monoclinic K2Hg2SO3Cl4 (space group P21/m, monoclinic), Hg-site In (next to 2 Cl), on 1 of 4 sublattice sites by TM (remark: doubtful: it includes the strain energy of another functional's geometry) -> substitution energy -0.40 eV
monoclinic Ga6P4AsSb (space group Pm, monoclinic), As-site S, on 1 of 4 sublattice sites by DFT (r2SCAN) (remark: doubtful) -> substitution energy 0.38 eV
orthorhombic MgZnO2 (space group Pmc21, orthorhombic), O-site P (next to 3 Mg and 1 Zn), on 1 of 16 sublattice sites by r2SCAN+D3(BJ) -> substitution energy 7.14 eV
cubic Cr6AlP (space group Pm-3, cubic), Cr-site Fe, on 1 of 24 sublattice sites by hybrid DFT (HSE06) -> substitution energy 0.92 eV
MnCo2Al (space group Fm-3m), Zn substituting for Mn, 1 in 8 by MACE-MPA-0 (machine-learned potential) -> substitution energy 0.42 eV
hexagonal InAl2P2As (space group P63mc, hexagonal), As-site Si, on 1 of 8 sublattice sites by SCAN+rVV10 (remark: doubtful: it includes the strain energy of another functional's geometry) -> substitution energy 1.49 eV
monoclinic ScVO4 (space group C2/c, monoclinic), vanadium-site Ru, on 1 of 4 sublattice sites by DFT (r2SCAN) -> substitution energy 6.37 eV
monoclinic Sn2Ge2SSe7 (space group Pm, monoclinic), Ge-site Ga (next to 2 S and 4 Se), on 1 of 4 sublattice sites by r2SCAN+D3(BJ) (remark: doubtful: it relaxed to a cell whose proportions differ from the given one's by over 8%) -> substitution energy -0.34 eV